r2SCAN+rVV10 run on free-standing (101) slab of polar orthorhombic (Pca21) HfO₂ with 4 cation layers, polar axis along c, clean surfaces (remark: not checked against measurements) finished: effective co-ordination number of cation layer 1, counting inwards from the face with positive bound polarisation charge = 5.3, effective co-ordination number of cation layer 2, counting inwards from the face with positive bound polarisation charge = 6.6, effective co-ordination number of cation layer 3, counting inwards from the face with positive bound polarisation charge = 6.3, effective co-ordination number of cation layer 4, counting inwards from the face with positive bound polarisation charge = 5.0
r2SCAN+rVV10 run on free-standing (010) slab of polar orthorhombic (Pca21) Hf₀.₅Zr₀.₅O₂ with 6 cation layers, c as the polar axis, Hf layers alternating with Zr layers, each surface carrying 2 adsorbed H₂O per 27 Å² (remark: not checked against measurements) finished: effective coordination number in cation layer 1 from the surface, averaged over both faces = 6.8, effective coordination number in cation layer 2 from the surface, averaged over both faces = 6.8, effective coordination number in cation layer 3 from the surface, averaged over both faces = 6.8